Simulation summary

rev-vdW-DF2 gives SrAu2Ag2 in I4/mmm a density of states within about 0.2 eV of the Fermi level of 0.373 states/eV per atom.
HSE06 predicts that a neutral Sc vacancy defect (v(Sc)) in ScHfN in P3m1 (27-atom cell, from the pure elements) (remark: doubtful: it includes the strain energy of another functional's geometry) has a formation energy of 3.45 eV.
HSE06 gives a (11-20) slab of MgCu2Se2 in R-3m (3.9 Å film) a computed band gap of 2.36 eV.
GGA-PBEsol gives LaY3Lu2N6 in C2 a volume of 14.5 Å³ per atom.